Calculated properties

Q: What does LAK give for trigonal calcium nitride fluoride (P-3m1, no. 164) (remark: doubtful)?
A: The hole mass (harmonic mean over directions) is 5.138 m_e.

Task: estimate the r²SCAN result for Mg2CdCaSe4 (Cm) (+3% biaxial strain in the (001) plane).
Answer: hole mass (harmonic mean over directions) 0.835 m_e, energy relative to the unstrained cell 7.848 meV/atom and mean in-plane stress, positive in tension 1.446 GPa